Formula & Space group & Case & Functional & Remark & Effective activation energy at 300 °C of diffusion by the Rh vacancy, formation plus migration (along b) [eV] & Effective activation energy at 300 °C of diffusion by the Si antisite-vacancy pair, formation plus migration (along b) [eV] & Effective activation energy at 300 °C of diffusion by the Rh interstitial, formation plus migration (along b) [eV] & Effective activation energy at 300 °C of diffusion by the Si interstitial, formation plus migration (along b) [eV] \\
\hline
Rh$_{2}$Si & Pnma & Rh excess of 0.2 at.% & RPBE + dilute-defect thermodynamics & the same calculation in r2SCAN missed its lab check on diffusion in compounds & 2.61 & 6.35 & 3.67 & 4.90 \\